Relaxed structures from a DFT study of these cases:
- C on O's site with added H near the interface of amorphous Al2O3 on amorphous InGaZnO4
- C on O's site near the interface of amorphous Al2O3 on amorphous InGaZnO4

They can include metastable forms and reference structures, such as a clean host or a free molecule. Learned potentials proposed many of the starting structures, and made any amorphous part.

A periodic cell (Al52CGa20HIn20O157Zn20, charge +3), relaxed in r2SCAN:
271
Lattice="11 0 0 0 11 0 0 0 25.6374" pbc="T T T"
O 0.294 9.884 0.241
Ga 8.266 3.656 0.313
O 7.573 9.416 0.263
Zn 6.912 0.203 0.522
In 2.563 3.871 0.459
Zn 3.518 0.458 0.582
O 5.699 7.166 0.729
Ga 5.681 5.246 1.039
In 9.449 9.002 0.995
O 9.021 5.199 1.118
In 10.962 6.082 1.084
In 3.539 7.415 1.081
O 1.377 7.667 1.121
O 5.893 3.06 1.202
O 3.838 5.295 1.325
O 3.373 9.729 1.497
O 3.075 2.116 1.571
O 9.008 2.542 1.629
Zn 10.911 2.865 1.636
O 0.43 0.955 1.744
Zn 1.502 9.586 1.815
O 0.926 4.415 2.208
O 5.893 0.096 2.314
O 9.777 7.45 2.494
O 8.963 10.409 2.515
Ga 5.724 1.935 2.594
O 6.436 5.419 2.792
Zn 8.548 5.734 2.942
Ga 10.498 0.224 3.115
O 4.249 7.639 3.12
Ga 2.827 1.947 3.354
In 4.303 9.781 3.369
Zn 8.693 2.685 3.487
O 0.558 9.691 3.547
O 1.276 6.747 3.803
O 4.547 2.603 3.853
Zn 5.019 4.519 3.913
Ga 1.484 4.894 3.906
Ga 10.883 7.932 3.906
In 7.458 10.598 3.933
O 2.94 0.249 4.015
O 7.081 1.729 3.956
In 6.1 7.157 4.046
O 9.389 4.29 4.296
O 10.08 1.398 4.468
O 1.706 2.899 4.455
O 3.282 5.117 4.576
Zn 3.034 7.107 4.614
O 5.989 9.254 4.558
O 8.035 6.841 4.777
Zn 1.762 10.161 5.125
Zn 10.811 3.151 5.322
O 6.399 4.127 5.311
O 3.21 8.891 5.371
Ga 6.217 2.329 5.604
O 8.566 10.099 5.635
O 10.668 8.083 5.698
O 0.859 4.812 5.822
H 3.681 1.19 5.895
In 8.269 5.005 5.896
O 5.218 6.651 5.939
C 4.751 1.026 6.107
In 2.714 3.814 6.21
In 9.683 0.625 6.494
In 8.726 8.189 6.526
O 7.573 1.559 6.622
In 4.822 8.541 6.649
Zn 0.25 6.417 6.666
O 0.743 10.624 6.733
O 4.996 10.941 6.677
O 10.178 2.613 7.118
O 4.502 3.597 7.223
Zn 5.668 5.186 7.213
O 9.355 6.233 7.276
O 1.581 7.423 7.612
O 6.883 8.758 7.55
O 2.159 2.579 7.794
O 7.463 4.406 7.762
Ga 0.712 9.034 7.792
In 6.867 10.883 7.925
Zn 1.736 0.7 8.009
O 9.982 8.779 8.408
O 8.837 0.333 8.462
In 8.093 2.557 8.505
Ga 4.234 2.416 8.653
O 4.303 8.469 8.668
O 6.01 1.757 8.811
In 0.317 3.143 8.853
Zn 8.578 5.5 8.967
O 5.772 6.055 9.034
O 3.451 0.701 9.096
O 1.817 9.592 9.294
Zn 2.148 7.444 9.445
O 0.398 1.096 9.533
In 6.33 8.045 9.518
O 9.46 3.84 9.66
Ga 3.942 9.967 9.65
O 5.918 10.195 9.848
O 1.54 4.247 10.068
Ga 9.893 7.962 10.068
O 4.255 3.507 10.193
O 8.21 7.062 10.158
Ga 4.723 5.295 10.297
In 9.668 0.237 10.396
O 0.371 6.972 10.425
Zn 1.871 0.156 10.559
Zn 6.212 1.138 10.649
O 8.07 1.672 10.583
O 3.377 6.599 10.612
Ga 2.675 3.287 11.194
O 9.723 9.366 11.278
O 3.332 9.779 11.556
O 2.239 1.621 11.72
In 0.925 5.468 11.728
In 9.155 2.995 11.752
O 5.506 5.8 11.956
Zn 7.604 6.387 12.019
Ga 4.359 7.315 12.025
O 5.801 8.475 12.12
O 5.277 1.205 12.265
O 10.165 0.994 12.352
O 0.003 3.614 12.387
O 2.744 4.504 12.547
O 8.206 4.672 12.478
Zn 5.02 10.325 12.54
Ga 0.883 1.402 12.927
Ga 9.802 9.03 13.111
O 8.309 7.842 13.222
Ga 2.276 9.199 13.197
O 3.221 7.54 13.372
O 0.543 8.349 13.395
Zn 4.351 4.737 13.484
Ga 6.053 1.98 13.7
O 7.915 2.201 13.705
O 0.223 5.724 13.672
O 1.548 10.845 13.737
Ga 6.723 8.492 13.877
O 5.928 3.793 13.965
Al 7.743 4.14 14.097
O 6.3 10.261 14.123
Al 10.969 4.044 14.197
O 0.572 2.319 14.443
O 9.512 10.04 14.615
Al 0.555 7.084 14.668
In 9.381 1.14 14.867
O 9.343 3.84 14.964
O 7.421 5.683 15.024
O 3.125 9.344 14.992
O 4.116 5.77 15.227
O 5.676 7.678 15.24
Al 3.621 7.61 15.269
O 5.373 1.499 15.386
Al 1.935 10.54 15.509
O 1.976 6.827 15.61
O 3.071 3.434 15.699
O 10.187 7.351 15.719
Al 6.214 10.982 15.742
Al 5.788 5.805 15.833
O 0.728 4.319 15.913
Al 2.457 5.101 15.999
Al 1.365 2.568 16.09
Al 8.613 6.571 16.065
Al 9.8 9.091 16.19
O 7.859 0.376 16.269
O 2.232 1.061 16.253
O 8.105 8.332 16.287
O 0.505 9.759 16.278
Al 4.584 2.812 16.373
O 10.461 1.936 16.617
O 5.69 4.194 16.729
Al 9.641 3.577 16.77
O 5.511 9.796 16.812
Al 6.48 8.274 16.965
O 8.861 5.208 17.212
O 3.9 7.724 17.244
O 7.968 2.881 17.318
O 6.608 6.448 17.383
Al 7.183 4.427 17.655
O 2.745 10.25 17.679
Al 7.86 1.211 17.832
O 2.484 5.266 17.774
O 4.276 2.013 17.898
Al 4.166 9.355 17.853
O 1.528 2.653 18.013
Al 1.015 9.667 17.985
Al 2.628 1.114 18.11
Al 2.692 6.921 18.306
O 10.113 9.167 18.353
O 10.298 3.587 18.505
O 1.342 8.03 18.498
O 6.432 0.568 18.635
Al 10.851 1.837 18.62
Al 1.145 4.364 18.634
O 6.72 8.544 18.729
O 0.843 0.249 18.781
O 9.28 0.879 18.802
O 0.108 5.815 18.833
Al 9.439 5.129 19.196
Al 7.183 6.842 19.189
Al 10.687 7.503 19.211
O 8.931 6.92 19.308
O 7.431 4.835 19.353
Al 5.089 1.58 19.454
O 4.524 9.382 19.632
Al 9.451 10.32 19.598
Al 6.35 10.015 19.799
O 3.318 0.957 19.856
O 3.417 6.771 19.913
O 1.858 4.277 20.325
O 0.437 1.94 20.404
O 5.976 2.854 20.436
O 5.919 6.443 20.384
O 7.979 10.188 20.486
Al 0.953 0.215 20.668
Al 4.805 7.808 20.735
Al 6.133 4.67 20.809
O 2.078 9.789 20.828
O 5.543 0.406 20.868
O 9.754 4.768 20.907
O 0.112 7.52 20.943
Al 3.741 10.546 20.907
O 10.448 10.326 21.011
Al 2.93 5.507 21.051
Al 1.276 3.015 21.451
O 6.158 8.836 21.462
O 4.357 4.611 21.647
Al 1.664 8.193 21.747
Al 6.59 1.695 21.795
Al 0.029 5.827 21.772
O 3.587 8.186 22.023
O 1.781 6.282 22.145
Al 7.586 9.626 22.113
O 8.271 2.346 22.214
O 7.192 4.855 22.311
Al 8.894 4.199 22.367
O 0.961 0.491 22.481
O 2.67 2.478 22.487
O 0.354 3.937 22.61
O 3.841 10.931 22.727
Al 10.602 10.231 22.82
Al 4.132 3.38 22.909
O 6.985 0.105 22.992
O 9.047 9.063 22.964
O 5.607 2.414 23.112
O 9.776 5.937 23.069
Al 2.436 0.857 23.257
O 0.771 8.871 23.251
Al 4.137 7.864 23.643
Al 6.588 5.72 23.736
O 5.033 6.404 23.706
Al 9.257 7.451 23.735
Al 5.333 10.783 23.679
Al 8.701 1.696 23.823
O 9.99 0.499 24.167
O 9.285 3.522 24.214
O 7.584 7.125 24.236
O 5.354 9.093 24.247
Al 0.074 3.893 24.312
O 4.062 3.44 24.686
O 2.817 7.995 24.767
O 2.108 0.522 24.913
Al 5.699 2.59 25.009
Al 1.054 8.377 24.976
O 7.498 1.9 25.136
O 6.675 4.553 25.134
O 5.183 0.758 25.183
O 1.016 5.089 25.187
O 10.284 7.625 25.183
Al 6.53 8.177 25.218
O 0.536 2.552 25.366
Al 0.42 0.717 25.487

A periodic cell (Al52CGa20HIn20O157Zn20, charge +1), relaxed in r2SCAN:
271
Lattice="11 0 0 0 11 0 0 0 25.6374" pbc="T T T"
O 7.566 9.418 0.242
O 0.288 9.891 0.235
Ga 8.243 3.673 0.331
In 2.535 3.882 0.444
Zn 6.902 0.204 0.558
Zn 3.506 0.468 0.604
O 5.693 7.146 0.721
In 9.44 9.021 1.004
Ga 5.649 5.224 1.066
O 8.975 5.227 1.127
In 10.932 6.098 1.095
In 3.524 7.429 1.094
O 1.359 7.679 1.108
O 5.868 3.065 1.193
O 3.803 5.309 1.286
O 3.013 2.132 1.543
O 3.359 9.723 1.485
O 8.988 2.57 1.641
Zn 10.893 2.873 1.65
O 0.377 0.96 1.734
Zn 1.489 9.6 1.837
O 0.888 4.444 2.186
O 5.841 0.115 2.296
O 9.745 7.464 2.486
O 8.905 10.466 2.467
Ga 5.684 1.947 2.599
O 6.377 5.387 2.824
Zn 8.51 5.729 2.977
Ga 10.452 0.231 3.122
O 4.212 7.649 3.118
Ga 2.765 1.98 3.343
In 4.245 9.807 3.398
Zn 8.672 2.672 3.515
O 0.485 9.684 3.527
O 4.479 2.617 3.805
O 1.256 6.768 3.768
O 2.778 0.246 3.888
O 7.044 1.73 3.942
Ga 1.448 4.912 3.899
Ga 10.842 7.925 3.914
In 7.43 10.608 3.945
Zn 4.994 4.494 4.001
In 6.043 7.152 4.066
O 9.316 4.287 4.321
O 1.652 2.97 4.41
O 10.061 1.405 4.476
O 5.973 9.254 4.501
O 3.251 5.162 4.585
Zn 3 7.142 4.644
O 7.982 6.801 4.759
Zn 1.7 10.187 5.114
O 3.177 8.948 5.322
Zn 10.787 3.146 5.375
O 6.267 4.034 5.435
O 8.644 10.048 5.536
Ga 6.14 2.174 5.628
H 3.833 0.956 5.695
O 10.626 8.052 5.696
O 0.787 4.851 5.792
In 8.156 4.971 5.913
O 5.194 6.743 5.986
In 2.66 3.93 6.249
C 4.644 1.105 6.406
In 9.6 0.606 6.524
In 8.692 8.191 6.548
O 7.582 1.509 6.613
In 4.843 8.704 6.629
Zn 0.177 6.416 6.69
O 0.687 10.588 6.735
O 5.08 10.806 6.901
O 10.04 2.626 7.132
Zn 5.584 5.266 7.301
O 9.288 6.222 7.258
O 1.867 2.535 7.527
O 4.172 3.988 7.62
O 1.558 7.419 7.584
O 6.923 8.761 7.615
O 7.393 4.434 7.806
Ga 0.69 9.024 7.82
Zn 1.763 0.696 7.892
Ga 4.319 2.154 8.088
In 6.768 10.91 8.12
O 9.975 8.745 8.424
O 8.769 0.314 8.536
In 8.117 2.58 8.454
O 4.237 8.422 8.652
O 6.035 1.845 8.819
In 0.316 3.143 8.835
Zn 8.53 5.542 8.972
O 3.368 0.707 9.116
O 5.795 6.068 9.154
O 1.788 9.57 9.331
Zn 2.238 7.4 9.368
O 0.259 1.108 9.515
In 6.317 8.041 9.527
O 9.492 3.91 9.62
Ga 3.875 9.946 9.616
O 1.68 4.117 10.043
O 5.824 10.119 9.976
Ga 9.928 7.948 10.097
O 8.234 7.078 10.193
Zn 1.741 0.211 10.412
O 4.512 3.438 10.441
Ga 4.726 5.258 10.375
O 0.405 6.931 10.403
In 9.545 0.296 10.486
O 7.994 1.825 10.622
Zn 5.967 2.001 10.709
O 3.308 6.519 10.668
Ga 2.825 3.163 11.174
O 9.751 9.383 11.297
O 3.505 9.484 11.569
O 2.234 1.516 11.68
In 9.189 3.128 11.675
In 1.117 5.437 11.665
O 5.459 5.889 12.019
Zn 7.535 6.43 12.02
Ga 4.323 7.48 11.96
O 5.961 8.409 12.115
Zn 5.42 10.33 12.106
O 5.308 1.218 12.283
O 0.019 3.652 12.335
O 10.135 1.025 12.453
O 8.137 4.694 12.469
O 2.774 4.354 12.576
Ga 0.909 1.38 12.926
Ga 9.851 8.991 13.116
Ga 2.378 9.209 13.196
O 8.373 7.8 13.289
Zn 4.383 4.821 13.433
O 3.272 7.507 13.416
O 0.61 8.362 13.39
O 0.419 5.708 13.645
Ga 6.027 1.978 13.746
O 1.585 10.832 13.742
O 7.884 2.221 13.782
Ga 6.766 8.488 13.888
O 5.908 3.797 13.995
Al 0.042 4.057 14.145
Al 7.745 4.118 14.09
O 6.401 10.263 14.09
O 0.731 2.397 14.394
Al 0.641 7.085 14.637
O 9.555 10.016 14.617
In 9.364 1.111 14.81
O 9.405 3.895 14.903
O 7.435 5.647 15.049
O 3.146 9.329 15.033
O 4.131 5.755 15.261
Al 3.655 7.594 15.277
O 5.718 7.663 15.256
O 5.376 1.469 15.425
Al 1.947 10.524 15.502
O 2.005 6.829 15.666
O 10.241 7.333 15.662
Al 6.247 10.951 15.707
O 3.08 3.426 15.752
Al 5.803 5.777 15.843
O 0.718 4.312 15.969
Al 2.475 5.096 16.02
Al 8.677 6.545 16.004
Al 1.399 2.559 16.079
Al 9.839 9.063 16.163
O 7.883 0.35 16.264
O 2.242 1.035 16.268
O 8.16 8.286 16.309
O 0.531 9.739 16.296
Al 4.601 2.801 16.389
O 10.493 1.927 16.546
Al 9.728 3.602 16.705
O 5.712 4.17 16.754
O 5.553 9.781 16.807
Al 6.518 8.248 16.959
O 8.906 5.216 17.198
O 8.025 2.883 17.268
O 3.936 7.715 17.262
O 6.607 6.426 17.404
Al 7.232 4.42 17.628
O 2.772 10.239 17.721
Al 7.884 1.218 17.8
O 2.509 5.255 17.799
Al 4.201 9.35 17.842
O 4.283 2.003 17.915
O 1.54 2.631 18.021
Al 1.041 9.652 17.999
Al 2.642 1.099 18.117
Al 2.716 6.917 18.304
O 10.14 9.151 18.381
O 10.32 3.575 18.483
O 1.361 8.014 18.514
O 6.463 0.578 18.636
Al 10.869 1.83 18.605
Al 1.156 4.351 18.623
O 6.751 8.538 18.726
O 0.852 0.239 18.786
O 9.301 0.874 18.779
O 0.122 5.804 18.847
Al 9.455 5.112 19.187
Al 7.2 6.826 19.175
Al 10.698 7.494 19.218
O 7.459 4.808 19.341
O 8.945 6.901 19.323
Al 5.106 1.57 19.456
O 4.55 9.374 19.63
Al 9.466 10.321 19.594
Al 6.371 10.011 19.787
O 3.325 0.951 19.873
O 3.436 6.765 19.918
O 1.86 4.267 20.325
O 0.437 1.935 20.404
O 5.988 2.842 20.442
O 5.938 6.428 20.374
O 7.993 10.195 20.488
Al 0.964 0.213 20.668
Al 4.824 7.797 20.734
Al 6.149 4.657 20.796
O 2.084 9.782 20.828
O 5.555 0.394 20.864
O 9.764 4.749 20.905
Al 3.752 10.532 20.908
Al 2.937 5.497 21.042
O 0.118 7.515 20.952
O 10.455 10.331 21.015
Al 1.275 3.01 21.451
O 6.178 8.819 21.459
O 4.364 4.597 21.631
Al 6.593 1.682 21.802
Al 0.035 5.819 21.77
Al 1.67 8.189 21.75
O 3.599 8.192 22.018
O 1.792 6.275 22.14
Al 7.591 9.626 22.113
O 8.272 2.338 22.22
O 7.194 4.85 22.308
Al 8.893 4.196 22.366
O 0.971 0.489 22.479
O 2.673 2.474 22.48
O 0.358 3.934 22.614
O 3.847 10.928 22.728
Al 10.607 10.235 22.823
Al 4.134 3.376 22.901
O 6.976 0.097 22.992
O 9.051 9.063 22.96
O 5.607 2.412 23.11
O 9.774 5.941 23.058
Al 2.442 0.857 23.261
O 0.774 8.873 23.251
Al 4.133 7.855 23.643
Al 6.581 5.712 23.736
O 5.027 6.394 23.671
Al 9.251 7.451 23.735
Al 5.331 10.774 23.694
Al 8.7 1.707 23.837
O 9.989 0.506 24.159
O 9.271 3.532 24.212
O 7.575 7.121 24.226
O 5.349 9.08 24.249
Al 0.058 3.901 24.314
O 4.05 3.441 24.673
O 2.811 7.986 24.758
O 2.103 0.528 24.913
Al 5.688 2.59 25.01
Al 1.048 8.38 24.985
O 7.49 1.898 25.142
O 6.658 4.548 25.129
O 5.17 0.76 25.182
O 0.984 5.108 25.177
O 10.268 7.636 25.18
Al 6.527 8.167 25.225
O 0.519 2.56 25.36
Al 0.415 0.724 25.496

A periodic cell (Al52CGa20HIn20O157Zn20, charge -1), relaxed in r2SCAN:
271
Lattice="11 0 0 0 11 0 0 0 25.6374" pbc="T T T"
O 7.59 9.476 0.181
O 0.306 9.9 0.204
Ga 8.337 3.784 0.294
In 2.587 3.949 0.482
Zn 6.964 0.252 0.644
O 5.736 7.182 0.646
Zn 3.566 0.569 0.71
Ga 5.705 5.283 1.048
In 3.595 7.516 1.044
In 9.43 9.061 1.011
O 5.821 3.226 1.134
O 8.987 5.365 1.088
O 1.408 7.715 1.13
In 10.986 6.133 1.22
O 3.854 5.397 1.26
O 9.156 2.678 1.53
O 3.36 9.8 1.542
Zn 0.057 2.876 1.629
O 0.444 0.947 1.691
O 3.067 2.228 1.663
Zn 1.489 9.644 1.828
O 1.002 4.451 2.174
O 5.802 0.285 2.276
O 8.827 10.584 2.376
Ga 5.81 2.119 2.543
O 9.697 7.581 2.542
O 6.402 5.517 2.819
Ga 10.406 0.255 3.016
Zn 8.517 5.812 2.976
O 4.29 7.694 3.04
Ga 2.841 2.072 3.478
Zn 8.92 2.871 3.45
O 0.464 9.74 3.519
In 4.272 9.856 3.45
O 7.246 2.039 3.673
O 1.019 6.671 3.717
O 4.628 2.668 3.872
Zn 4.966 4.679 3.959
Ga 1.355 4.811 3.998
Ga 10.793 8.014 3.994
In 7.381 10.923 4.006
O 2.943 0.359 4.062
In 6.136 7.319 4.085
O 9.491 4.536 4.166
Zn 2.867 7.096 4.208
O 6.073 9.369 4.324
O 10.117 1.422 4.377
O 1.53 2.937 4.403
O 3.197 5.184 4.548
O 8.009 6.791 4.878
O 2.919 8.815 5.098
Zn 1.707 10.326 5.09
O 6.313 4.178 5.399
O 8.695 9.965 5.39
Ga 5.66 2.412 5.576
Zn 0.074 3.045 5.843
O 10.703 8.156 5.832
O 6.744 0.943 5.902
In 8.375 4.799 5.922
O 0.89 4.898 5.915
O 5.219 6.848 5.902
In 9.6 0.603 6.244
H 3.537 1.576 6.456
In 8.65 8.11 6.474
O 9.259 2.798 6.588
In 2.733 4.113 6.603
C 4.084 2.487 6.733
Zn 0.278 6.474 6.747
O 0.702 10.781 6.713
In 3.92 8.122 6.832
Zn 5.651 5.278 6.963
O 4.451 10.181 7.141
O 9.407 6.186 7.311
O 1.759 7.562 7.534
In 6.512 10.682 7.53
O 1.084 2.728 7.565
Ga 0.76 9.139 7.666
O 7.26 4.527 7.832
O 7.17 8.68 7.801
O 3.946 5.375 7.913
O 8.628 0.448 8.066
Zn 1.672 0.95 8.062
In 8.053 2.561 8.364
Ga 4.491 2.287 8.594
O 10.174 8.991 8.623
O 6.225 1.662 8.739
Ga 3.97 10.1 8.937
Zn 8.488 5.518 8.98
O 4.22 8.182 8.952
O 1.987 9.699 9.087
O 3.341 0.901 9.226
In 0.266 3.106 9.509
Zn 2.302 7.642 9.515
O 9.294 3.711 9.621
O 5.782 10.247 9.644
O 0.364 0.976 9.713
Ga 4.415 5.296 9.687
In 6.327 8.133 9.666
In 9.625 10.849 9.836
O 4.51 3.441 10.102
O 1.925 4.085 10.09
O 6.017 6.099 10.097
Ga 10.078 7.866 10.146
O 8.444 7.023 10.191
O 0.616 6.932 10.376
Zn 6.358 0.886 10.578
O 8.253 1.24 10.608
Zn 2.009 0.008 10.66
O 3.3 6.404 10.774
Ga 3.066 3.066 11.245
O 9.885 9.352 11.285
In 1.421 5.464 11.668
O 2.234 1.558 11.798
In 9.04 2.709 11.807
Zn 7.423 6.13 11.776
O 5.669 8.614 11.787
O 3.039 9.741 11.799
O 10.911 3.691 11.973
Ga 4.383 7.275 12.004
O 5.295 1.183 12.151
O 8.1 4.468 12.406
Zn 4.832 10.313 12.439
O 3.034 4.313 12.567
O 10.194 1.174 12.868
O 5.743 6.37 12.924
Ga 1.014 1.336 13.14
O 8.222 7.738 13.099
Ga 9.701 8.875 13.06
Ga 2.196 9.139 13.334
O 3.237 7.476 13.422
O 0.492 8.241 13.42
Zn 4.489 4.914 13.555
O 0.577 5.558 13.601
Ga 6.503 8.157 13.645
Ga 5.957 1.956 13.652
O 7.817 2.136 13.752
Al 10.929 3.96 13.754
O 5.9 3.734 14.034
O 6.114 10.004 14.032
O 1.441 10.78 13.993
Al 7.73 4.066 14.086
O 1.034 2.725 14.315
Al 0.609 6.935 14.623
O 9.466 9.89 14.556
In 9.315 0.996 14.809
O 9.473 3.872 14.791
O 7.437 5.551 15.1
O 3.058 9.237 15.115
O 5.302 1.387 15.33
Al 3.63 7.529 15.326
O 4.114 5.716 15.382
O 5.702 7.61 15.358
O 10.174 7.186 15.579
Al 6.146 10.834 15.596
O 1.959 6.748 15.683
Al 1.911 10.435 15.711
O 3.077 3.407 15.856
Al 5.809 5.746 15.906
Al 9.813 8.936 16.006
Al 1.387 2.557 16.093
Al 2.481 5.059 16.125
Al 8.622 6.465 16.088
O 7.783 0.251 16.183
O 2.22 1.023 16.301
O 10.535 1.883 16.368
Al 4.608 2.731 16.389
O 0.699 4.274 16.43
O 8.204 8.223 16.409
O 0.412 9.653 16.408
Al 9.849 3.574 16.651
O 5.728 4.098 16.787
O 5.513 9.764 16.834
Al 6.519 8.239 16.96
O 8.06 2.767 17.163
O 8.921 5.11 17.208
O 3.91 7.684 17.303
O 6.659 6.39 17.419
Al 7.283 4.274 17.618
Al 7.885 1.115 17.733
O 2.683 10.167 17.681
O 4.299 1.902 17.908
O 2.59 5.236 17.887
Al 4.156 9.323 17.853
Al 2.622 1.055 18.148
O 1.519 2.534 18.116
Al 0.935 9.567 18.123
Al 2.737 6.89 18.374
O 10.257 3.459 18.517
Al 1.115 4.322 18.478
O 1.359 7.934 18.578
O 10.178 9.069 18.637
O 6.494 0.528 18.653
O 9.317 0.792 18.725
Al 10.882 1.788 18.738
O 6.76 8.506 18.737
O 0.841 0.187 18.875
O 0.082 5.736 18.853
Al 9.445 5.008 19.225
Al 7.204 6.786 19.163
O 7.466 4.685 19.333
Al 10.676 7.411 19.296
O 8.929 6.799 19.374
Al 5.116 1.493 19.463
O 4.545 9.337 19.63
Al 9.47 10.305 19.679
Al 6.38 9.97 19.797
O 3.336 0.867 19.88
O 3.467 6.756 19.971
O 1.841 4.265 20.295
O 5.982 2.777 20.448
O 5.952 6.371 20.35
O 0.424 1.897 20.51
O 7.983 10.198 20.533
Al 0.966 0.179 20.756
Al 6.154 4.598 20.77
Al 4.854 7.754 20.75
O 2.056 9.737 20.848
O 5.559 0.334 20.877
O 9.788 4.672 20.95
Al 2.942 5.454 21.029
O 0.116 7.44 21.014
Al 3.75 10.45 20.952
O 10.425 10.375 21.117
Al 1.314 3.028 21.446
O 6.212 8.76 21.459
O 4.374 4.555 21.603
Al 6.598 1.635 21.814
Al 0.082 5.75 21.819
Al 1.67 8.151 21.777
O 3.628 8.267 22.006
Al 7.591 9.605 22.149
O 8.265 2.323 22.247
O 1.857 6.274 22.159
O 7.189 4.84 22.284
Al 8.867 4.178 22.383
O 2.7 2.444 22.463
O 1.017 0.425 22.567
O 0.492 3.998 22.641
O 3.869 10.927 22.755
Al 4.146 3.362 22.893
Al 10.609 10.222 22.896
O 6.973 0.086 23.009
O 9.062 9.065 23
O 5.617 2.399 23.109
O 9.794 5.92 23.085
Al 2.485 0.861 23.311
O 0.762 8.823 23.27
O 5.034 6.423 23.58
Al 4.153 7.892 23.624
Al 6.591 5.75 23.69
Al 5.34 10.813 23.746
Al 9.296 7.444 23.757
Al 8.719 1.724 23.873
O 10.001 0.524 24.189
O 9.333 3.538 24.181
O 7.588 7.157 24.167
O 5.36 9.106 24.245
Al 0.118 3.949 24.327
O 4.061 3.474 24.656
O 2.831 8.019 24.743
O 2.184 0.548 24.973
Al 5.718 2.635 25
Al 1.053 8.368 25.008
O 6.728 4.608 25.077
O 5.193 0.813 25.21
O 7.507 1.95 25.165
O 0.993 5.164 25.224
O 10.28 7.642 25.223
Al 6.575 8.214 25.183
O 0.615 2.577 25.307
Al 0.469 0.741 25.477
